{"compound": "wurtzite InP", "system": "neutral In vacancy (V_In), 36-atom supercell", "method": "DFT-PBE", "remark": "doubtful: the moment doesn't fit the electron count, so bands are partly filled on this k-mesh", "net spin moment of the cell [μB]": 1.498, "largest spin moment on one atom [μB]": 0.240}